Crystal  Space group  Case  Method  Remark  Result
CdZnSnO4  Imma  -0.8% biaxial strain in the (010) plane  PET-MAD-S 1.6 (machine-learned potential)  -  volume 13 Å³/atom
monoclinic ZrGe₂Si₃N₈  Pm  -  PBEsol  without LO-TO splitting  highest zone-center phonon frequency 1049 cm-1
monoclinic SbGaAs₂  Pm  -  PET-OMAD-S (machine-learned potential)  -  bulk modulus 27 GPa
trigonal ordered Sn₀.₅Ge₀.₅Pb₂  P3m1  at p = 0.5 GPa  r2SCAN  -  volume 37 Å³/atom